Mo on Al's site in zinc-blende AlP (space group F-43m) was studied in r2SCAN meta-GGA, where its nearest-neighbour Mo–P distance, charge state +1 equals 2.39 Å and its displacement of Mo from the lattice site in charge state +1 equals 0.06 Å.